DFT results

Na4AgF5 in Immm, vacancy on the Ag sublattice (V_Ag), Δμ at the growth limit of lowest defect ΔH_f by r2SCAN with HSE06 band edges (remark: further charges may be stable; Its formation energy is below zero at every Fermi level, so either the crystal takes up this defect in bulk, or a competing phase that would limit it isn't listed) → formation energy with Fermi level in mid gap -0.83 eV